Calculated properties

1. BaPt3Cu2 in P6/mmm, neutral Cu-on-Pt antisite, 36-atom cell: vdW-DF2 density of states within about 0.4 eV of the Fermi level 0.443 states/eV per atom